At the DFT-PBE level, a 2D slab of CuInTe2 shows a calculated VBM–CBM gap of 0.7 eV.